r2SCAN run on AgHg2InSeS3 (Cm, monoclinic) finished: volume = 26.2 Å³/atom
r2SCAN run on Ni2PtAg3Bi6 (R-3), -1% biaxial strain in the (0001) plane finished: volume = 23.1 Å³/atom
PET-OMAD-S (machine-learned potential) run on Au5AgAl (P4/mmm, tetragonal) finished: lowest optical phonon at the zone centre (negative if imaginary) = 57.13 cm⁻¹
r²SCAN+D3(BJ) run on TaF4 (I4/mmm, tetragonal), (001) biaxial strain, ε = -1% finished: density of states within about 0.2 eV of the Fermi level = 0.449 states/eV per atom, energy relative to the unstrained cell = 3.108 meV/atom, mean in-plane stress, positive in tension = -3.661 GPa
DSH run on Mg2SiTe4 (I-42m, tetragonal) finished: theoretical band gap = 2.80 eV
LDA run on CaMgAgGa (F-43m, cubic) finished: formation energy = -0.33 eV/atom
r2SCAN run on Na2ScInCl6 (R3, rhombohedral) finished: density = 2.569 g/cm³, mean distance to the nearest neighbour = 2.607 Å, lattice constant a = 6.982 Å, lattice constant c = 19.22 Å, mean distance from the Cl site to its first shell of neighbours = 2.732 Å
PBEsol run on MgZnSe2 (Pmn2_1, orthorhombic) (remark: without LO-TO splitting) finished: highest zone-center phonon = 310 cm-1
HSE06 run on SrZrP2O8 (C2/m, monoclinic) finished: bulk modulus = 65 GPa
r2SCAN run on Ti3Zn2Ga (P4/mmm), +1.5% biaxial strain in the (001) plane finished: volume = 15.4 Å³/atom
PBEsol run on Ba2SrO3 (P-3m1, trigonal) finished: elastic constant C13 = 56.22 GPa, elastic constant C33 = 139.1 GPa, elastic constant C44 = 46.42 GPa, Poisson's ratio (Hill average) = 0.278, longitudinal speed of sound in a polycrystal = 4.875 km/s, transverse speed of sound in a polycrystal = 2.706 km/s
r2SCAN run on Sn3Si6C (Imm2, orthorhombic), pressurized to 1 GPa finished: lowest optical phonon at the zone centre (negative if imaginary) = 58.01 cm⁻¹